Simulation summary

Calculations on an O atom (bonded to 1 In, 1 Ga and 1 Zn; 3.22 Å from the defect) at an O vacancy (charge +2; the missing O was bonded to 3 In; nearest metals In at 2.3 Å, In at 2.4 Å, In at 2.5 Å, Zn at 3.2 Å and In at 3.4 Å) in amorphous mixed oxide of indium, gallium and zinc in the atomic proportions 2:1:2 with r2SCAN (remark: not checked against measurements; a learned potential made the glass; includes a lasting rearrangement of the glass; without the cell's charged background, about 0.2 eV higher per unit of positive charge; with the core hole its sign may differ) yield an initial-state ΔBE(O 1s) vs. the O mean in the defect-free film of -0.29 eV and an O 1s BE shift (initial state only, same atom, defective minus pristine) of 0.24 eV.
Calculations on an O atom (bonded to 4 Zn; 2.73 Å from the defect) at an O vacancy with one H 2.6 Å away (charge -1; as H on metal; the missing O was bonded to 1 Ga and 2 Zn; the metals nearest to the vacant site are Zn at 1.4 Å, Zn at 1.5 Å, Zn at 1.8 Å, Ga at 2.5 Å and Zn at 2.9 Å) in a-GaZnO (Ga:Zn = 1:5) with r2SCAN (remark: not checked against measurements; a learned potential made the glass; it may ionize in a larger cell; metals trap two of the electrons, and in HSE06 such forms are almost never as stable as charge +1; without the cell's charged background, about 0.2 eV higher per unit of positive charge; with the core hole its sign may differ) yield an initial-state ΔBE(O 1s) vs. the O mean in the defect-free film of -0.02 eV and an O 1s BE shift (initial state only, same atom, defective minus pristine) of -0.19 eV.
With r2SCAN, we obtain for an O atom (bonded to 2 Ga and 1 Zn; 3.24 Å from the defect) at interstitial H (charge +1; as a hydroxyl; nearest metals Ga at 2.4 Å, Zn at 2.5 Å, Zn at 2.6 Å, Ga at 2.8 Å and Ga at 3.1 Å) in a-GaZnO (Ga:Zn = 2:1) (remark: not checked against measurements; a learned potential made the glass; without the cell's charged background, about 0.2 eV higher per unit of positive charge; with the core hole its sign may differ) an initial-state ΔBE(O 1s) vs. the O mean in the defect-free film of 0.37 eV and an O 1s BE shift (initial state only, same atom, defective minus pristine) of 0.25 eV.
With r2SCAN, we obtain for an O atom (neighbours Zn at 1.95 Å (which has 4 O), Zn at 2.01 Å (4 O), Zn at 2.02 Å (4 O), In at 2.28 Å (6 O)) in a-InZnO (In:Zn = 1:3) (non-defective cell, melt-quench realization 5) (remark: not checked against measurements; a learned potential made the glass) an initial-state ΔBE(O 1s) vs. the O mean in the defect-free film of -0.20 eV.
Calculations on an O atom (bonded to 1 In and 2 Ga; 2.84 Å from the defect) at an O vacancy with one H 3.9 Å away (charge -1; as H on metal; the missing O was bonded to 1 In, 2 Ga and 1 Zn; the metals nearest to the vacant site are Ga at 1.8 Å, In at 2.0 Å, In at 2.2 Å, Zn at 2.5 Å and In at 3.2 Å) in amorphous mixed oxide of indium, gallium and zinc in the atomic proportions 1:2:1 with r2SCAN (remark: not checked against measurements; a learned potential made the glass; the structure isn't a minimum in HSE06; metals trap two of the electrons, and in HSE06 such forms are almost never as stable as charge +1; without the cell's charged background, about 0.2 eV higher per unit of positive charge; with the core hole its sign may differ) yield an initial-state ΔBE(O 1s) vs. the O mean in the defect-free film of -0.23 eV and an O 1s BE shift (initial state only, same atom, defective minus pristine) of -0.17 eV.
With r2SCAN, we obtain for an O atom (bonded to 1 In and 2 Ga; 2.58 Å from the defect) at interstitial H (charge -1; as a hydroxyl; nearest metals Zn at 2.4 Å, Zn at 2.5 Å, Ga at 2.9 Å, Ga at 3.2 Å and In at 3.3 Å) in amorphous mixed oxide of indium, gallium and zinc in the atomic proportions 3:1:2 (remark: not checked against measurements; a learned potential made the glass; it may ionize in a larger cell; metals trap two of the electrons, and in HSE06 such forms are almost never as stable as charge +1; includes a lasting rearrangement of the glass; without the cell's charged background, about 0.2 eV higher per unit of positive charge; with the core hole its sign may differ) an initial-state ΔBE(O 1s) vs. the O mean in the defect-free film of -0.32 eV and an O 1s BE shift (initial state only, same atom, defective minus pristine) of -0.44 eV.
With r2SCAN, we obtain for an O atom (bonded to 1 In and 2 Ga; 2.70 Å from the defect) at interstitial H (charge -1; as H on metal; nearest metals In at 1.8 Å, Zn at 2.5 Å, Ga at 2.9 Å, In at 3.1 Å and Ga at 3.1 Å) in amorphous InGaZnO4 (cooled at 3 K/ps) (remark: not checked against measurements; a learned potential made the glass; usually not the lowest form at this charge; includes a lasting rearrangement of the glass; without the cell's charged background, about 0.2 eV higher per unit of positive charge; with the core hole its sign may differ) an initial-state ΔBE(O 1s) vs. the O mean in the defect-free film of -0.31 eV and an O 1s BE shift (initial state only, same atom, defective minus pristine) of -0.59 eV.
Calculations on an O atom (bonded to 4 In and 1 Zn; 3.05 Å from the defect) at an O vacancy holding one H (charge -1; as H on metal; the missing O was bonded to 2 In, 1 Ga and 1 Zn; nearest metals Zn at 1.8 Å, Ga at 2.0 Å, In at 2.2 Å, In at 2.6 Å and In at 3.3 Å) in amorphous In-Ga-Zn oxide (In:Ga:Zn = 3:2:1) with r2SCAN (remark: not checked against measurements; a learned potential made the glass; it may ionize in a larger cell; metals trap two of the electrons, and in HSE06 such forms are almost never as stable as charge +1; includes a lasting rearrangement of the glass; without the cell's charged background, about 0.2 eV higher per unit of positive charge; with the core hole its sign may differ) yield an initial-state ΔBE(O 1s) vs. the O mean in the defect-free film of 0.20 eV and an O 1s BE shift (initial state only, same atom, defective minus pristine) of 0.01 eV.
With r2SCAN, we obtain for an O atom (bonded to 1 In and 2 Ga; 2.78 Å from the defect) at interstitial H (charge -1; as a hydroxyl; nearest metals Ga at 2.3 Å, Ga at 2.6 Å, In at 2.6 Å, Ga at 2.6 Å and In at 2.7 Å) in a-InGaO (In:Ga = 1:1) (remark: not checked against measurements; a learned potential made the glass; metals trap two of the electrons, and in HSE06 such forms are almost never as stable as charge +1; includes a lasting rearrangement of the glass; without the cell's charged background, about 0.2 eV higher per unit of positive charge; with the core hole its sign may differ) an initial-state ΔBE(O 1s) vs. the O mean in the defect-free film of 0.45 eV and an O 1s BE shift (initial state only, same atom, defective minus pristine) of 0.34 eV.
With r2SCAN, we obtain for an O atom (bonded to 2 Ga and 1 Zn; 2.79 Å from the defect) at an O vacancy (charge +2; the missing O was bonded to 1 In and 2 Ga; nearest metals Ga at 2.4 Å, In at 2.5 Å, Ga at 2.5 Å, Zn at 2.9 Å and Zn at 3.3 Å) in amorphous mixed oxide of indium, gallium and zinc in the atomic proportions 1:3:2 (remark: not checked against measurements; a learned potential made the glass; without the cell's charged background, about 0.2 eV higher per unit of positive charge; with the core hole its sign may differ) an initial-state ΔBE(O 1s) vs. the O mean in the defect-free film of 0.47 eV and an O 1s BE shift (initial state only, same atom, defective minus pristine) of 0.49 eV.
With r2SCAN, we obtain for an O atom (bonded to 3 In and 1 Ga; 3.12 Å from the defect) at an O vacancy holding one H (charge +1; as H on metal; the missing O was bonded to 4 In; nearest metals In at 2.0 Å, In at 2.3 Å, In at 2.4 Å, In at 2.5 Å and In at 3.3 Å) in a-InGaO (In:Ga = 2:1) (remark: not checked against measurements; a learned potential made the glass; includes a lasting rearrangement of the glass; without the cell's charged background, about 0.2 eV higher per unit of positive charge; with the core hole its sign may differ) an initial-state ΔBE(O 1s) vs. the O mean in the defect-free film of 0.38 eV and an O 1s BE shift (initial state only, same atom, defective minus pristine) of -0.04 eV.
Calculations on an O atom (bonded to 2 In and 2 Zn; 3.67 Å from the defect) at interstitial H (charge -1; as H on metal; nearest metals Ga at 1.6 Å, In at 1.9 Å, Zn at 2.7 Å, Zn at 3.0 Å and Ga at 3.2 Å) in amorphous mixed oxide of indium, gallium and zinc in the atomic proportions 2:1:3 with r2SCAN (remark: not checked against measurements; a learned potential made the glass; usually not the lowest form at this charge; without the cell's charged background, about 0.2 eV higher per unit of positive charge; with the core hole its sign may differ) yield an initial-state ΔBE(O 1s) vs. the O mean in the defect-free film of -0.17 eV and an O 1s BE shift (initial state only, same atom, defective minus pristine) of -0.33 eV.
Calculations on an O atom (bonded to 1 In and 2 Zn; to 2 In and 2 Zn without the defect; 2.11 Å from the defect) at an O vacancy holding two H (charge 0; as two H on metals; the missing O was bonded to 1 In and 2 Zn; nearest metals Zn at 2.0 Å, In at 2.1 Å, Zn at 2.3 Å, In at 3.4 Å and In at 3.4 Å) in a-InZnO (In:Zn = 2:1) with r2SCAN (remark: not checked against measurements; a learned potential made the glass; with the core hole its sign may differ) yield an initial-state ΔBE(O 1s) vs. the O mean in the defect-free film of -0.57 eV and an O 1s BE shift (initial state only, same atom, defective minus pristine) of -0.52 eV.
With r2SCAN, we obtain for an O atom (of a hydroxyl; neighbours Zn at 2.03 Å (which has 4 O), Zn at 2.13 Å (5 O), In at 2.19 Å (5 O); H at 1.011 Å; 1.01 Å from the defect) at interstitial H (charge -1; as a hydroxyl; nearest metals Zn at 2.5 Å, Zn at 2.6 Å, Zn at 2.6 Å, Zn at 2.7 Å and In at 2.7 Å) in a-InZnO (In:Zn = 1:5) (remark: not checked against measurements; a learned potential made the glass; it may ionize in a larger cell; metals trap two of the electrons, and in HSE06 such forms are almost never as stable as charge +1; includes a lasting rearrangement of the glass; without the cell's charged background, about 0.2 eV higher per unit of positive charge; with the core hole its sign may differ) an initial-state ΔBE(O 1s) vs. the O mean in the defect-free film of 0.94 eV and an O 1s BE shift (initial state only, same atom, defective minus pristine) of 0.74 eV.
Calculations on an O atom (bonded to 2 In and 2 Zn; 2.78 Å from the defect) at an O vacancy holding one H (charge -1; as H on metal; the missing O was bonded to 1 In, 1 Ga and 2 Zn; nearest metals Zn at 1.6 Å, Ga at 1.7 Å, Zn at 2.0 Å, In at 2.6 Å and Zn at 3.2 Å) in amorphous In-Ga-Zn oxide (In:Ga:Zn = 4:2:3) with r2SCAN (remark: not checked against measurements; a learned potential made the glass; it may ionize in a larger cell; metals trap two of the electrons, and in HSE06 such forms are almost never as stable as charge +1; without the cell's charged background, about 0.2 eV higher per unit of positive charge; with the core hole its sign may differ) yield an initial-state ΔBE(O 1s) vs. the O mean in the defect-free film of 0.29 eV and an O 1s BE shift (initial state only, same atom, defective minus pristine) of 0.03 eV.
With r2SCAN, we obtain for an O atom (bonded to 3 In; 2.21 Å from the defect) at an O vacancy holding two H (charge +2; as one H on metal and a hydroxyl; the missing O was bonded to 3 In; nearest metals In at 2.2 Å, In at 2.3 Å, In at 2.4 Å, In at 3.2 Å and In at 3.2 Å) in amorphous In2O3 (remark: not checked against measurements; a learned potential made the glass; without the cell's charged background, about 0.2 eV higher per unit of positive charge; with the core hole its sign may differ) an initial-state ΔBE(O 1s) vs. the O mean in the defect-free film of 0.14 eV and an O 1s BE shift (initial state only, same atom, defective minus pristine) of 0.19 eV.
Calculations on an O atom (bonded to 2 In and 2 Ga; to 1 In and 2 Ga without the defect; 3.05 Å from the defect) at an O vacancy with one H 3.0 Å away (charge -1; as H on metal; the missing O was bonded to 2 Ga and 1 Zn; the metals nearest to the vacant site are Zn at 1.8 Å, In at 2.0 Å, In at 2.5 Å, Ga at 3.3 Å and Ga at 3.5 Å) in amorphous mixed oxide of indium, gallium and zinc in the atomic proportions 2:3:1 with r2SCAN (remark: not checked against measurements; a learned potential made the glass; metals trap two of the electrons, and in HSE06 such forms are almost never as stable as charge +1; includes a lasting rearrangement of the glass; without the cell's charged background, about 0.2 eV higher per unit of positive charge; with the core hole its sign may differ) yield an initial-state ΔBE(O 1s) vs. the O mean in the defect-free film of 0.35 eV and an O 1s BE shift (initial state only, same atom, defective minus pristine) of 0.28 eV.
With r2SCAN, we obtain for an O atom (bonded to 3 Ga; 3.06 Å from the defect) (the higher in shift of 2 such) at an O vacancy with one H 3.0 Å away (charge -1; as H on metal; the missing O was bonded to 3 Ga; the metals nearest to the vacant site are Ga at 1.5 Å, Ga at 1.8 Å, Ga at 2.3 Å, Ga at 3.2 Å and Ga at 3.5 Å) in amorphous Ga2O3 (remark: not checked against measurements; a learned potential made the glass; metals trap two of the electrons; without the cell's charged background, about 0.2 eV higher per unit of positive charge; with the core hole its sign may differ) an initial-state ΔBE(O 1s) vs. the O mean in the defect-free film of -0.02 eV and an O 1s BE shift (initial state only, same atom, defective minus pristine) of -0.39 eV.
Calculations on an O atom (bonded to 2 In, 1 Ga and 1 Zn; 3.59 Å from the defect) at interstitial H (charge -1; as H on metal; nearest metals In at 1.9 Å, In at 2.0 Å, In at 2.7 Å, In at 2.9 Å and In at 3.5 Å) in amorphous mixed oxide of indium, gallium and zinc in the atomic proportions 4:1:1 with r2SCAN (remark: not checked against measurements; a learned potential made the glass; usually not the lowest form at this charge; without the cell's charged background, about 0.2 eV higher per unit of positive charge; with the core hole its sign may differ) yield an initial-state ΔBE(O 1s) vs. the O mean in the defect-free film of -0.03 eV and an O 1s BE shift (initial state only, same atom, defective minus pristine) of 0.06 eV.
Calculations on an O atom (bonded to 2 Ga and 1 Zn; 3.52 Å from the defect) at an O vacancy with one H 4.8 Å away (charge -1; as H on metal; the missing O was bonded to 1 In and 2 Zn; the metals nearest to the vacant site are In at 1.4 Å, Zn at 2.0 Å, Zn at 2.5 Å, Zn at 3.1 Å and Zn at 3.3 Å) in amorphous mixed oxide of indium, gallium and zinc in the atomic proportions 1:1:2 with r2SCAN (remark: not checked against measurements; a learned potential made the glass; metals trap two of the electrons, and in HSE06 such forms are almost never as stable as charge +1; without the cell's charged background, about 0.2 eV higher per unit of positive charge; with the core hole its sign may differ) yield an initial-state ΔBE(O 1s) vs. the O mean in the defect-free film of 0.56 eV and an O 1s BE shift (initial state only, same atom, defective minus pristine) of 0.00 eV.
Calculations on an O atom (bonded to 2 Ga and 1 Zn; 3.68 Å from the defect) at an O vacancy (charge 0; the missing O was bonded to 2 Ga and 1 Zn; nearest metals Ga at 1.7 Å, Zn at 1.9 Å, Ga at 2.9 Å, Ga at 3.0 Å and Ga at 3.6 Å) in a-GaZnO (Ga:Zn = 1:1) with r2SCAN (remark: not checked against measurements; a learned potential made the glass; includes a lasting rearrangement of the glass; with the core hole its sign may differ) yield an initial-state ΔBE(O 1s) vs. the O mean in the defect-free film of 0.13 eV and an O 1s BE shift (initial state only, same atom, defective minus pristine) of -0.09 eV.
Calculations on an O atom (bonded to 1 In and 3 Zn; 3.33 Å from the defect) at an O vacancy holding one H (charge +1; as H on metal; the missing O was bonded to 2 In and 1 Zn; nearest metals Zn at 1.8 Å, In at 2.0 Å, In at 2.3 Å, In at 3.2 Å and Zn at 3.5 Å) in a-InZnO (In:Zn = 1:2) with r2SCAN (remark: not checked against measurements; a learned potential made the glass; without the cell's charged background, about 0.2 eV higher per unit of positive charge; with the core hole its sign may differ) yield an initial-state ΔBE(O 1s) vs. the O mean in the defect-free film of 0.50 eV and an O 1s BE shift (initial state only, same atom, defective minus pristine) of 0.34 eV.
Calculations on an O atom (bonded to 1 In and 3 Zn; 2.85 Å from the defect) at an O vacancy with one H 2.1 Å away (charge -1; as H on metal; the missing O was bonded to 2 In and 1 Ga; the metals nearest to the vacant site are Ga at 1.5 Å, In at 1.7 Å, In at 2.3 Å, Ga at 3.8 Å and In at 3.9 Å) in amorphous mixed oxide of indium, gallium and zinc in the atomic proportions 2:1:1 with r2SCAN (remark: not checked against measurements; a learned potential made the glass; metals trap two of the electrons, and in HSE06 such forms are almost never as stable as charge +1; without the cell's charged background, about 0.2 eV higher per unit of positive charge; with the core hole its sign may differ) yield an initial-state ΔBE(O 1s) vs. the O mean in the defect-free film of -0.24 eV and an O 1s BE shift (initial state only, same atom, defective minus pristine) of -0.21 eV.
With r2SCAN, we obtain for an O atom (bonded to 3 In; 3.96 Å from the defect) at interstitial H (charge -1; as H on metal; nearest metals Zn at 1.7 Å, In at 2.0 Å, Zn at 2.8 Å, In at 3.3 Å and Zn at 3.4 Å) in amorphous mixed oxide of indium, gallium and zinc in the atomic proportions 1:1:4 (remark: not checked against measurements; a learned potential made the glass; usually not the lowest form at this charge; without the cell's charged background, about 0.2 eV higher per unit of positive charge; with the core hole its sign may differ) an initial-state ΔBE(O 1s) vs. the O mean in the defect-free film of -0.51 eV and an O 1s BE shift (initial state only, same atom, defective minus pristine) of -0.03 eV.
Calculations on an O atom (bonded to 1 Ga and 3 Zn; 3.29 Å from the defect) at an O vacancy (charge 0; the missing O was bonded to 1 Ga and 3 Zn; nearest metals Zn at 1.4 Å, Ga at 1.7 Å, Zn at 2.5 Å, Zn at 2.7 Å and Zn at 2.8 Å) in a-GaZnO (Ga:Zn = 1:2) with r2SCAN (remark: not checked against measurements; a learned potential made the glass; with the core hole its sign may differ) yield an initial-state ΔBE(O 1s) vs. the O mean in the defect-free film of 0.45 eV and an O 1s BE shift (initial state only, same atom, defective minus pristine) of -0.04 eV.
Calculations on an O atom (bonded to 2 In and 2 Ga; 3.51 Å from the defect) at an O vacancy (charge +2; the missing O was bonded to 3 In and 1 Ga; nearest metals In at 2.3 Å, In at 2.3 Å, Ga at 2.5 Å, In at 2.9 Å and Ga at 3.6 Å) in a-InGaO (In:Ga = 1:2) with r2SCAN (remark: not checked against measurements; a learned potential made the glass; includes a lasting rearrangement of the glass; without the cell's charged background, about 0.2 eV higher per unit of positive charge; with the core hole its sign may differ) yield an initial-state ΔBE(O 1s) vs. the O mean in the defect-free film of 0.25 eV and an O 1s BE shift (initial state only, same atom, defective minus pristine) of 0.26 eV.
With r2SCAN, we obtain for an O atom (bonded to 1 In, 1 Ga and 1 Zn; 3.82 Å from the defect) at an O vacancy with one H 2.3 Å away (charge -1; as H on metal; the missing O was bonded to 3 In; the metals nearest to the vacant site are In at 1.5 Å, In at 1.9 Å, In at 2.3 Å, In at 3.1 Å and In at 3.5 Å) in amorphous mixed oxide of indium, gallium and zinc in the atomic proportions 10:1:1 (remark: not checked against measurements; a learned potential made the glass; it may ionize in a larger cell; metals trap two of the electrons, and in HSE06 such forms are almost never as stable as charge +1; without the cell's charged background, about 0.2 eV higher per unit of positive charge; with the core hole its sign may differ) an initial-state ΔBE(O 1s) vs. the O mean in the defect-free film of 0.57 eV and an O 1s BE shift (initial state only, same atom, defective minus pristine) of 0.17 eV.
With r2SCAN, we obtain for an O atom (bonded to 2 In and 2 Zn; 2.75 Å from the defect) at interstitial H (charge -1; as H on metal; nearest metals Zn at 1.6 Å, In at 1.9 Å, In at 3.0 Å, In at 3.4 Å and In at 3.5 Å) in amorphous mixed oxide of indium, gallium and zinc in the atomic proportions 3:1:1 (remark: not checked against measurements; a learned potential made the glass; usually not the lowest form at this charge; without the cell's charged background, about 0.2 eV higher per unit of positive charge; with the core hole its sign may differ) an initial-state ΔBE(O 1s) vs. the O mean in the defect-free film of 0.37 eV and an O 1s BE shift (initial state only, same atom, defective minus pristine) of 0.02 eV.
With r2SCAN, we obtain for an O atom (bonded to 2 In and 1 Ga; 2.58 Å from the defect) at an O vacancy (charge 0; the missing O was bonded to 3 Ga; nearest metals Ga at 1.5 Å, Ga at 1.8 Å, Ga at 2.4 Å, Ga at 2.9 Å and In at 3.6 Å) in a-InGaO (In:Ga = 1:5) (remark: not checked against measurements; a learned potential made the glass; with the core hole its sign may differ) an initial-state ΔBE(O 1s) vs. the O mean in the defect-free film of -0.13 eV and an O 1s BE shift (initial state only, same atom, defective minus pristine) of 0.40 eV.
Calculations on an O atom (bonded to 3 Ga; 2.65 Å from the defect) at an O vacancy holding one H (charge +1; as H on metal; the missing O was bonded to 3 Ga and 1 Zn; nearest metals Ga at 1.7 Å, Ga at 2.1 Å, Ga at 2.3 Å, Zn at 2.8 Å and Ga at 3.5 Å) in amorphous Ga-Zn oxide (Ga:Zn = 5:1) with r2SCAN (remark: not checked against measurements; a learned potential made the glass; without the cell's charged background, about 0.2 eV higher per unit of positive charge; with the core hole its sign may differ) yield an initial-state ΔBE(O 1s) vs. the O mean in the defect-free film of 0.19 eV and an O 1s BE shift (initial state only, same atom, defective minus pristine) of 0.40 eV.
With r2SCAN, we obtain for an O atom (bonded to 1 In, 1 Ga and 1 Zn; 2.88 Å from the defect) at an O vacancy (charge +2; the missing O was bonded to 1 Ga and 3 Zn; nearest metals Zn at 2.0 Å, Zn at 2.1 Å, Zn at 2.1 Å, Ga at 2.5 Å and Zn at 3.2 Å) in amorphous mixed oxide of indium, gallium and zinc in the atomic proportions 1:3:6 (remark: not checked against measurements; a learned potential made the glass; without the cell's charged background, about 0.2 eV higher per unit of positive charge; with the core hole its sign may differ) an initial-state ΔBE(O 1s) vs. the O mean in the defect-free film of -0.07 eV and an O 1s BE shift (initial state only, same atom, defective minus pristine) of 0.17 eV.
With r2SCAN, we obtain for an O atom (bonded to 3 In and 1 Ga; 2.91 Å from the defect) at an O vacancy holding one H (charge +1; as H on metal; the missing O was bonded to 2 In and 2 Ga; nearest metals Ga at 1.9 Å, In at 2.3 Å, Ga at 2.4 Å, In at 2.5 Å and Ga at 3.4 Å) in a-InGaO (In:Ga = 3:1) (remark: not checked against measurements; a learned potential made the glass; the structure isn't a minimum in HSE06; includes a lasting rearrangement of the glass; without the cell's charged background, about 0.2 eV higher per unit of positive charge; with the core hole its sign may differ) an initial-state ΔBE(O 1s) vs. the O mean in the defect-free film of 0.21 eV and an O 1s BE shift (initial state only, same atom, defective minus pristine) of -0.01 eV.